Computed values

tantalum tungsten carbide (TaWC) (P21212), no spin / r2SCAN / formation energy -0.4 eV per atom
lithium manganese fluoride (LiMnF4) (R3) / r2SCAN+U / formation energy -2.7 eV per atom
AuF7Xe (P1) / r2SCAN+D4 / formation energy -0.9 eV per atom
CuBe4Al (P63mc) / r2SCAN / formation energy -0.1 eV per atom
potassium scandium antimonide (K3Sc2Sb3) (C2/m) / r2SCAN / formation energy -0.7 eV per atom
SrBiCuS3 (Cmcm) / r2SCAN+rVV10 / formation energy -1.1 eV per atom
magnesium nickel oxide (MgNiO3) (C2/m) / r2SCAN+U / formation energy -1.6 eV per atom
cubic perovskite barium ruthenate (Pm-3m) / r2SCAN / formation energy -2.0 eV per atom